Simulation summary

[HSE06 hybrid DFT] InGa4P5 [R3m]: computed E_g^dir = 2.012 eV
[HSE06 hybrid DFT] Ag₂In₂TeS₃ [C2, no. 5]: computed E_g^dir = 1.295 eV